First-principles data

formula; symmetry; system; theory; result; lab value
cubic SrTiO₃; -; Rb substitutional on Sr, 1-in-8 replacement; PBE; "calculated widest gap near the Fermi level 1.797 eV; calculated gap between filled and empty levels 0.000 eV"; undoped SrTiO3 (Pm-3m): band gap 3.2 eV (298 K)
half-Heusler TiNiSi(110) surface; -; film thickness 7.8 Å; PBEsol; "mean distance to the nearest neighbour 2.315 Å; distance between the film's outermost nuclei 5.849 Å; shortest distance between two atoms 2.278 Å"; -
orthorhombic ordered Mg₀.₆Zn₀.₄O; Immm; -; PBE; "lattice constant a 3.036 Å; lattice constant b 4.281 Å; lattice constant c 15.14 Å"; -
hexagonal Pt₂Si₃; P6₃/mmc; Zn substitutional on Pt, 1-in-12 replacement; SevenNet-0 (machine-learned potential); substitution energy 1.7 eV; -